Formula  Symmetry  System  Functional  Remark  Result
RbKNaReO$_4$  I$\bar{4}$, No. 82  -  PBEsol  -  low-frequency dielectric constant 8
CaMg$_2$AsSb  P3m1, No. 156  (11$\bar{2}$0)-oriented surface, slab thickness = 6.7 Å  PBEsol  -  conduction band minimum below the vacuum level 3.6 eV
TaNiGa  P31m  Ge substituting for Ga, 1 in 9  SG4  doubtful: it includes the strain energy of another functional's geometry  energy of substitution 0.1 eV
B1 TaC  -  scandium substitutional on tantalum (Sc$_{\mathrm{Ta}}$), sublattice concentration 1/27  LDA  -  energy of substitution -1.0 eV
Se  Pm$\bar{3}$m, No. 221  (111)-oriented surface, slab thickness = 16.1 Å  LDA  doubtful  electronic DOS in a window of about ±0.2 eV centered on the Fermi energy 0.548 states/eV per atom
AlB$_2$  P6/mmm, No. 191  hafnium substitutional on aluminum (Hf$_{\mathrm{Al}}$), sublattice concentration 1/18  AM05  -  electronic DOS in a window of about ±0.4 eV centered on the Fermi energy 0.114 states/eV per atom
Rb2MgCdF6  Fm-3m  Hg substituting for Cd, 1 in 4  r2SCAN-L  doubtful: it includes the strain energy of another functional's geometry  energy of substitution 2.7 eV
FeCoPBr  Pmm2  sheet, 2 layers  rev-vdW-DF2  doubtful  work function φ 3.6 eV